Simulation summary

[r²SCAN] Cs₂As₄O₇ (#5): average volume per atom = 22.6 Å³/atom